Simulation summary

LC-ωPBE predicts that Cd2Hg2MgS6Zn (space group Cm) (remark: doubtful: it includes the strain energy of another functional's geometry) has a ΔE_mix vs. Cm Cd2Hg3ZnS6 and Cm Cd2Mg3ZnS6 of 3.738 meV atom⁻¹.